Computed values

r2SCAN run on amorphous InGaZnO4 of low density (5.53 g/cm³), Zn atom (bonded to 4 O and 1 H; to 4 O without the defect; 2.02 Å from the defect) at interstitial H (charge -1; as H on metal; nearest metals Ga at 1.6 Å, Zn at 2.0 Å, Ga at 2.6 Å, Zn at 3.1 Å and In at 3.2 Å) (remark: not checked against measurements; a learned potential made the glass; usually not the lowest form at this charge; without the cell's charged background, about 0.2 eV higher per unit of positive charge; with the core hole its sign may differ) finished: Zn 1s binding energy shift without final-state effects, relative to the Zn average in the defect-free film = 0.10 eV, Zn 1s BE shift (initial state only, same atom, defective minus pristine) = -0.04 eV